Simulation summary

Q: What does Stillinger-Weber (force field) give for ordered Cd0.25Zn0.5Hg0.25S in I-4?
A: The bulk modulus B is 74 GPa.

Experimentally, VN (B1, Fm-3m) has a bulk modulus of 268 GPa (film on MgO substrate).
Q: What does optB86b-vdW give for vanadium nitride in I4_1md?
A: The bulk modulus B is 349 GPa.

Q: What does MACE-MPA-0 (machine-learned potential) give for NbZrW2C4 in Imma (Imma order with 62% unlike pairs)?
A: The bulk modulus B is 353 GPa.

Q: What does EAM (force field) give for the Co-Pd-Ni-Ag compound CoPd4Ni2Ag in P4mm?
A: The bulk modulus B is 160 GPa.

Q: What does MACE-MPA-0 (machine-learned potential) give for the Co-Cu-In compound Co2CuIn in P4/mmm (remark: doubtful: it relaxed to a cell whose proportions differ from the given one's by over 8%)?
A: The bulk modulus B is 133 GPa.

Q: What does PBEsol give for AgSnCl3 in P1?
A: The bulk modulus B is 13 GPa.

Q: What does PET-OMAD-S (machine-learned potential) give for the Ag-In compound Ag5In4 in I4/mmm?
A: The bulk modulus B is 74 GPa.

Task: estimate the PET-MAD-S 1.6 (machine-learned potential) result for NaGeP in P63mc.
Answer: bulk modulus B 43 GPa